DFT results

## a-InZnO (In:Zn = 1:3), Zn atom (neighbours O at 1.91, 2.00, 2.07 and 2.41 Å; H at 1.65 Å; nearest metal Zn at 2.86 Å; 1.65 Å from the defect) at an O vacancy with one H 3.7 Å away (charge -1; as H on metal; the missing O was bonded to 4 Zn; the metals nearest to the vacant site are Zn at 1.3 Å, Zn at 1.7 Å, Zn at 1.7 Å, Zn at 2.8 Å and In at 3.3 Å)
HSE06 ΔSCF on r²SCAN geometries results
remark: not checked against measurements; a learned potential made the glass; it may ionize in a larger cell; metals trap two of the electrons, and in HSE06 such forms are almost never as stable as charge +1; includes a lasting rearrangement of the glass; without the cell's charged background, about 0.2 eV higher per unit of positive charge
Zn 2p core-level binding energy shift relative to the Zn average in the defect-free film: -0.30 eV

## amorphous Ga-Zn oxide (Ga:Zn = 1:1), Zn atom (with a share of the trapped electrons; neighbours O at 2.02, 2.06 and 2.09 Å; nearest metal Ga at 2.52 Å; 1.53 Å from the defect) at an O vacancy (charge 0; the missing O was bonded to 2 Ga and 1 Zn; nearest metals Zn at 1.5 Å, Ga at 1.6 Å, Ga at 2.5 Å, Zn at 3.0 Å and Ga at 3.3 Å)
HSE06 ΔSCF on r²SCAN geometries results
remark: not checked against measurements; a learned potential made the glass
Zn 2p core-level binding energy shift relative to the Zn average in the defect-free film: 0.24 eV